Computed values

compound; case; method; highest spin moment of any atom [μ_B]; strain energy Es [meV/atom]; uniaxial stress (tension positive) [GPa]
orthorhombic SrCuO₂; uniaxially strained by +1% along [010]; HISS; 0.768; 0.602; 1.398